DFT results

gaseous VPhCl3⁻, triplet, anion of: trichloro(phenyl)vanadium
functional: ωB97X-D3(BJ)
charge on the V atom from Hirshfeld population analysis (HPA): 0.27 e
Hirshfeld charge of the Ph ligand: -0.34 e
Hirshfeld partial charge on each chlorine atom: -0.31 e
integrated spin density on the V atom (Hirshfeld partitioning): 1.84
Ph Hirshfeld spin population: 0.02
Hirshfeld spin on each Cl: 0.05